At the r2SCAN+U level, GaMn2O4 (space group Imma, orthorhombic) shows an incompressibility of 167 GPa.
At the r²SCAN level, Pb2HgO2(SO4) (space group P-1) shows an incompressibility of 34 GPa.
At the r2SCAN+U level, VTiLi2O5 (space group P4/nmm, tetragonal) shows an incompressibility of 97 GPa.
At the r²SCAN level, PtBi2 (space group P31m) shows an incompressibility of 43 GPa.
According to r2SCAN+rVV10, V2Mg3O8 (space group Cmce, orthorhombic) has an incompressibility of 123 GPa.
At the r2SCAN+rVV10 level, YBe3As3 (space group R-3) shows an incompressibility of 80 GPa.
According to GGA-PBEsol, TiSe (space group P63/mmc) has an incompressibility of 128 GPa.
According to r²SCAN, InLiS2 (space group Pna2_1, orthorhombic) has an incompressibility of 40 GPa.
According to r2SCAN+rVV10, MnGa15Bi8P8 (space group C2) has an incompressibility of 62 GPa.
According to r²SCAN, AlCdPd2 (space group Fm-3m, cubic) has an incompressibility of 149 GPa.
At the r²SCAN level, Bi3YO6 (space group Ia-3, cubic) shows an incompressibility of 129 GPa.
At the r²SCAN level, GaIr3Np2 (space group P6_3/mmc, hexagonal) shows an incompressibility of 176 GPa.
At the r²SCAN level, GaPt5Zr (space group P4/mmm, tetragonal) shows an incompressibility of 212 GPa.
At the r²SCAN level, Pb4Y5 (space group Cmce, orthorhombic) shows an incompressibility of 60 GPa.
According to r²SCAN, Nb4NiSr23O32 (space group P1, triclinic) has an incompressibility of 86 GPa.
At the r²SCAN level, CuSmS2 (space group P2_1/c, monoclinic) shows an incompressibility of 84 GPa.
At the r²SCAN level, ZrFeSi (space group Pnma) shows an incompressibility of 152 GPa.
At the r²SCAN level, MgB2O4 (space group P21/c) shows an incompressibility of 162 GPa.
At the r²SCAN level, D022 Ni3Ta shows an incompressibility of 244 GPa.
According to r²SCAN, LaSI (space group Pbca) has an incompressibility of 41 GPa.
According to r²SCAN, InNb5C2 (space group Immm, orthorhombic) has an incompressibility of 204 GPa.
According to r²SCAN, NiSr23Ba8O32 (space group Pmmm, orthorhombic) has an incompressibility of 85 GPa.
According to r²SCAN, Na2UTiO6 (space group R3) has an incompressibility of 79 GPa.
At the r²SCAN level, Tl2Pd3Ba (space group P6mm, hexagonal) shows an incompressibility of 79 GPa.
At the r²SCAN level, GaAu (space group Pnma, orthorhombic) shows an incompressibility of 101 GPa.
At the r²SCAN level, CrFe2Li3O6 (space group C2/m, monoclinic) shows an incompressibility of 133 GPa.
When Ga5Y3O12 (Ia-3d) is measured, the bulk modulus is 175 GPa (garnet, single crystal, from measured elastic constants, Brillouin scattering). At the r²SCAN level, Ga5Y3O12 (space group Ia-3d, cubic) shows an incompressibility of 176 GPa.
According to r2SCAN+U, Mo8VZr7O32 (space group C2, monoclinic) has an incompressibility of 220 GPa.
According to r2SCAN+rVV10, Hf2SiSe2 (space group R-3m, rhombohedral) has an incompressibility of 49 GPa.
According to r2SCAN+rVV10, YAsS (space group Pnma, orthorhombic) has an incompressibility of 90 GPa.
At the r2SCAN+rVV10 level, Sn4CaTe5 (space group R-3m, rhombohedral) shows an incompressibility of 46 GPa.
At the r2SCAN+rVV10 level, beta-GaInO3 shows an incompressibility of 156 GPa.